Crystal & System & Method & Result \\
\hline
rearranged form of fluorinated wurtzite ZnO(10-10), with F & recoil ejection of F from the surface, kick along the outward normal to the F atom, which has 2 F-Zn bonds to the surface and is outermost, 1.34 nm² cell at 0 K, one trajectory after a recoil of 6.042 eV & r²SCAN molecular dynamics & E_kin,⊥ of the F atom at 7.07 fs 5.04 eV; E_kin,⊥ of the F atom at 15.2 fs 3.47 eV; E_kin,⊥ of the F atom at 23.36 fs 2.41 eV; E_kin,⊥ of the F atom at 35.31 fs 1.62 eV; E_kin,⊥ of the F atom at 49.54 fs 1.21 eV \\
Mo(110), with half a layer of O in threefold hollows (2×1), then modified (added F: 3.6 per nm²) & recoil ejection of F from the surface, kick along the outward normal to the F atom, which has 3 F-Mo bonds to the surface and is outermost, 1.12 nm² cell at 0 K, one trajectory after a recoil of 5.296 eV & r²SCAN molecular dynamics & E_kin,⊥ of the F atom at 7.57 fs 4.36 eV; E_kin,⊥ of the F atom at 16.35 fs 2.93 eV; E_kin,⊥ of the F atom at 25.29 fs 1.96 eV; E_kin,⊥ of the F atom at 38.72 fs 1.23 eV; E_kin,⊥ of the F atom at 54.82 fs 0.95 eV \\